Computed values

GaNi5 (space group Cmmm) | r2SCAN meta-GGA | formation energy: -0.17 eV per atom
Ag3PtZn4 (space group P4/mmm) | r2SCAN meta-GGA | formation energy: -0.18 eV per atom
LaAuAl (space group Imm2) | r2SCAN meta-GGA | formation energy: -0.82 eV per atom
Co2O8P2Ra (space group R-3) | r2SCAN+U | formation energy: -2.45 eV per atom
Mg2Ni21P6 (space group Fm-3m) | r2SCAN meta-GGA | formation energy: -0.42 eV per atom
B8MgTa3 (space group P6/mmm) | r2SCAN meta-GGA | formation energy: -0.60 eV per atom
Al2Ti5W (space group I4/mmm) | r2SCAN meta-GGA | formation energy: -0.26 eV per atom
Co3Zn (space group P4/mmm) | r2SCAN meta-GGA | formation energy: 0.01 eV per atom
Ge7Ir3Sc (space group R-3c) | r2SCAN meta-GGA | formation energy: -0.40 eV per atom
Mn2O6Te (space group Pbcm) | r2SCAN+U | formation energy: -1.67 eV per atom
IS2SbSr (space group P21/m) | r2SCAN+rVV10 | formation energy: -1.23 eV per atom
TiFeC (space group P-62m) | r2SCAN meta-GGA | formation energy: -0.39 eV per atom
Ba2H3F (space group Pmc21) | r2SCAN meta-GGA | formation energy: -1.50 eV per atom
Sr2Rh4PtB4 (space group Fmmm) | r2SCAN meta-GGA | formation energy: -0.67 eV per atom
AgLa2Pt3Sn4 (space group P-4m2) | r2SCAN meta-GGA | formation energy: -0.88 eV per atom
Ga2LaZn3 (space group C2/m) | r2SCAN meta-GGA | formation energy: -0.44 eV per atom
C15H13ClN2O3 (space group P-1) | r2SCAN+rVV10 | formation energy: -0.17 eV per atom
Cl2Fe2I6In (space group P1) | r2SCAN+U+rVV10 | formation energy: -0.50 eV per atom
Fr2LiCoF6 (space group C2/m) | r2SCAN+U | formation energy: -2.73 eV per atom
CsTl2CrCl6 (space group P21/c) | r2SCAN+U+rVV10 | formation energy: -1.50 eV per atom
Mo2Cr4Ga3C3 (space group C2/c) | r2SCAN meta-GGA | formation energy: -0.11 eV per atom
PtPb3Bi (space group P42/mnm) | r2SCAN+rVV10 | formation energy: -0.16 eV per atom
Ni14PtV (space group P4/mmm) | r2SCAN meta-GGA | formation energy: -0.03 eV per atom
AlCoPt2 (space group I4/mmm) | r2SCAN meta-GGA | formation energy: -0.67 eV per atom